Simulation summary

crystal & case & method & remark & base-10 logarithm of the oxidized-Ru-to-Si$_3$N$_4$ uptake rate ratio at 250 °C & base-10 logarithm of the oxidized-Ru-to-Si$_3$N$_4$ uptake rate ratio at 350 °C \\
\hline
disordered RuO2 layer on Ru(0001), with 3.8 OH per nm² (a model of ruthenium's native oxide) versus amorphous Si3N4 with 4.3 NH2 and 4.3 NH per nm² & initial uptake of tris(acetylacetonato)ruthenium with no inhibitor, precursor at 10 Pa & transition-state theory on r²SCAN+rVV10 (no better than guessing on published processes) & this method missed its lab check on sticking probabilities; first steps on ideal surfaces, not a film's selectivity; one patch of a glass that a learned potential made; the slab has a lower form; this approach missed its lab check on selectivity; uptake on oxidised Ru may be too low & 9.3 & 7.7 \\